DFT results

CsHg2InTe4 (space group #23); PET-OMat-S (machine-learned potential); K0 9 GPa